Computed values

NbPd2 (Immm), biaxially strained by -1% in the (100) plane by PET-OMat-S (machine-learned potential) -> V/N 15.8 Å³/atom
Sr3Sc2O5Te (P4/mmm) by PBEsol (remark: without LO-TO splitting) -> top zone-centre optical mode 739 cm-1